Computed values

With r2SCAN meta-GGA, we obtain for NiBe₂Al₄ in Cmcm a magnetization M of 0.00 μB per atom.

With r2SCAN meta-GGA, we obtain for Cu₂ZnMn₅Te₈ in P4̄m2 a B_0 of 46 GPa.

With r2SCAN meta-GGA, we obtain for Ni3Si2 in P21/m a magnetization M of 0.00 μB per atom.

Calculations on Li₄MgTe₃ in R3̄m with r²SCAN+rVV10 yield a ΔH_f of -1.11 eV per atom.

With r²SCAN, with independent particles, we obtain for Ni₂Pd₅ in I4/mmm a film extinction coefficient at 193 nm of 1.65 and a Re(ñ) of the film at 193 nm of 0.94.

With r2SCAN meta-GGA, we obtain for AgGaSnSiP₄ (121) in I4̄ a surface formation energy of 0.80 J/m^2.

Calculations on Ba₄ZnGa₁₂Ge₄P₆ in I4̄3m with HSE06 hybrid DFT yield a theoretical E_g of 1.10 eV.

With r²SCAN+rVV10, we obtain for ZnSb₂ in Pna2₁ an a-axis lattice thermal conductivity at room temperature (r2SCAN, phonon BTE) of 6.02 W/(m·K), a lattice thermal cond. κ_latt ∥ b (T = 300 K, r2SCAN, Boltzmann eq.) of 6.98 W/(m·K), a lattice thermal conductivity κ_L in the c direction at room temperature from the phonon BTE with the r2SCAN functional of 7.66 W/(m·K), a phonon MFP at 50% of cumulative κ_L at room temperature from the Boltzmann transport equation with r2SCAN of 192.1 nm, an average lattice thermal conductivity κ_L at room temperature without isotope scattering (Boltzmann transport equation, r2SCAN) of 6.95 W/(m·K) and a four-phonon contribution to the total scattering rate of heat-carrying phonons at room temperature (BTE, r2SCAN) of 9.4 %.

Calculations on antimony telluride in P3̄m1 (temperature: 300) with r²SCAN+rVV10 yield a lattice thermal conductivity κ_L in the c direction at room temperature from the phonon BTE with the r2SCAN functional of 0.55 W/(m·K). Experiment gives Sb2Te3 (R-3m) a thermal conductivity of 1.6 W/(m K) (single crystal, 2.1e+20 carriers per cm³, along c, 300 K, p-type).

Calculations on Be₅PtTe₆ in P4₂/mmc (temperature: 300) with Boltzmann equation in r²SCAN yield an average frequency-normalised phonon linewidth at room temperature (Boltzmann transport, r2SCAN) of 0.29 % and a r2SCAN BTE coherent share of κ_lat at room temperature of 0.92 %.

With HSE06 hybrid DFT, we obtain for Sm₃Au₃Bi₄ in I4̄3d (remark: 4f levels left out) a theoretical E_g of 0.73 eV.

Calculations on CsAu₃ (011̄8) in R3̄m with r²SCAN+rVV10 yield a surface formation energy of 0.57 J/m^2.